[HSE] ZrGe (Pnma): calculated band gap Eg = 0.00 eV; vs observed: band gap 0 eV (metallic, no gap)
[r²SCAN50] GeIBr (P-3m1), 2 + 2 superlattice: calculated band gap Eg = 4.92 eV